Calculated properties

Compound & Space group & Case & Functional & Remark & Result \\
\hline
intermediate in aqueous HF$_2$⁻ etching of the Si-O bond of the organosilicate low-k model cluster Si(CH$_3$)(OH)$_2$-OSiH$_3$ & - & no further explicit waters, etchant at 1 mol/L, associative path; at this point: adduct & B3LYP-D4/C-PCM & - & distance between the central Si and the leaving O 1.685 Å; new Si–F bond length 1.780 Å; angle between the newly bound group and the leaving group at the reaction center 90 deg \\
the reactant complex of the gas-phase oxidative addition Ir(Me-amd)(CO) + CH3CH2I → Ir(Me-amd)(C2H5)I(CO) & - & singlet; Me-amd: N,N'-dimethylacetamidinate & ωB97X-D3(BJ) & - & C-I bond length (bond that breaks during the reaction) 2.14 Å; MBO of the C–I bond that breaks in the reaction 0.99; Ir-C internuclear distance for the bond formed in going from reactants to products 3.63 Å; Mayer bond order (MBO) of the Ir–C bond created during the reaction 0.02; Ir-I internuclear distance for the bond formed in going from reactants to products 2.56 Å; Mayer bond order (MBO) of the Ir–I bond created during the reaction 0.65 \\
hydroxylated hexagonal La$_2$O$_3$(0001) surface at a coverage of 10.0 OH nm⁻² & - & surface O atom (bonded to H and 3 La; 0.3 Å below the adsorbate-free surface's top heavy atom) beside the adsorbed product of the step O-H* + TaCl5 → O-TaCl4* + HCl, surface coverage 0.83 nm⁻² & PBEsol ΔSCF on r2SCAN+rVV10 geometries & its lab check passed, but had no case like this; one of several forms of this termination; the surface is metastable, as it has a lower form; the product may have lower forms; a little less sure, as it converged slowly & O 1s BE (vs. E$_{vac}$ of the adsorbate-free surface, one-point calibration to experiment) 534.21 eV \\
4H-SiC & P63mc & Mg on Si's site next to vanadium (V, which isn't a vacancy) on Si's site, 4H polytype, charge +1, spin 1, on the hexagonal site of Si and the quasi-cubic site of Si, about Cs symmetry, nucleus: Si with 4 C at 1.85 to 1.88 Å, 1.85 Å from the atom with the most spin, mean of 2 alike & HSE06 & the isotropic part lacks core polarization & ²⁹Si HFC A$_{xx}$ (principal value of smallest magnitude) 11.8 MHz; intermediate-magnitude principal value of the ²⁹Si hyperfine tensor 12.8 MHz; ²⁹Si HF tensor principal value A$_{ii}$ (largest in magnitude) 13.4 MHz \\
amorphous 10:1:1 indium-gallium-zinc oxide & - & O atom (bonded to 2 In and 1 Ga; 2.68 Å from the defect) at interstitial H (charge +1; as a hydroxyl; nearest metals In at 2.7 Å, In at 2.7 Å, In at 2.9 Å, Zn at 3.1 Å and In at 3.1 Å) & HSE06 on r2SCAN geometries & such values missed their lab check; a learned potential made the glass & electric quadrupole coupling constant C_Q of the O-17 nucleus -4.29 MHz \\
fragmentation of surface-bound Co(CH$_2$CHCH$_2$)(CO)$_3$ into Co(CH$_2$CHCH$_2$)(CO)$_2$ and CO adsorbates on Si-terminated CoSi$_2$(111) after preadsorption of 8.1 × 10¹⁴ Cl atoms/cm² & - & 1.49 nm² surface supercell & harmonic transition-state theory on rev-vdW-DF2 & this method missed its lab check on clean surfaces' barriers; the layer rearranges into a higher form than its reference, and a lower one may exist; the barrier may be far too high, as the top wasn't joined to the reactant; any barrier to entering the layer is left out; no saddle, as the path falls straight to the products; may be too fast, as any rise to the separated fragments isn't counted & log10 of the probability of reaction per impinging gas molecule at 300 °C, provided the layer does not block it -7.0 \\
diamond-cubic Ge & Fd-3m & Sb on Ge's site next to a vacancy of Ge, at the measured lattice, charge -2, spin 1/2, about Cs symmetry, nucleus: Sb with 3 Ge at 2.64 to 2.65 Å, part of the defect, 3.37 Å from the atom with the most spin & PBEsol on HSE06 geometries & probably depends on the cell's size & ¹²¹Sb nuclear quadrupole coupling constant 140 MHz; site spin magnetisation (Voronoi-cell integration) 0.008 electrons \\
reaction AlH3(N(CH3)3)* → AlH2(N(CH3)3)* + H* on Al/Ni-terminated NiAl(110) precovered with 3.0 Me-amd per nm² & - & 1.64 nm² cell, Me-amd: N,N'-dimethylacetamidinate & harmonic transition-state theory on optB88-vdW//rev-vdW-DF2 & the same calculation in rev-vdW-DF2 missed its lab check on clean surfaces' barriers; getting through the layer probably has a higher barrier; may be too fast, as any rise to the separated fragments isn't counted & log10 of the rate constant of the forward reaction in s⁻¹ at 200 °C 5.9; log10 of the rate constant of the forward reaction in s⁻¹ at 300 °C 6.6; log10 of the rate constant of the forward reaction in s⁻¹ at 400 °C 7.0; log10 of the probability of reaction per impinging gas molecule at 300 °C, provided the layer does not block it -4.7 \\